At the GGA-PBEsol level, monoclinic TaW<sub>2</sub>Ru intermetallic (Pm, No. 6) shows a bulk resistivity at room temperature of 32 μΩ-cm.